ωB97X run on BiKBaTe3 [P21/m] finished: theoretical minimum direct band gap = 6.280 eV
DFT-HSE06 run on Zn2Cd3MgTe6 [Cm] finished: theoretical minimum direct band gap = 1.813 eV